[DFT-r2SCAN] Ta4W [C2/m]: avg. NN distance at the Ta site (8 neighbors) = 2.844 angstrom